Simulation summary

We ran DFT-r2SCAN on CrMn (space group Pm-3m) and found that its free-carrier plasma frequency is 5.21 eV, its root-mean-square Fermi velocity is 4.70 ×10⁵ m/s, its ρ·λ is 9.40 ×10⁻¹⁶ Ω m² and its transport spin polarization P_t is 61 %.
When Sr3RhCu3 (space group C2/m) is calculated with DFT-r2SCAN, the free-carrier plasma frequency is 2.76 eV, the root-mean-square Fermi velocity is 4.38 ×10⁵ m/s, the ρ·λ is 31.1 ×10⁻¹⁶ Ω m², the plasma frequency along the direction where it is lowest is 2.34 eV, the ħω_p (max) is 3.03 eV and the resistivity scaling figure of merit ρλ for the best axis is 26.9 ×10⁻¹⁶ Ω m².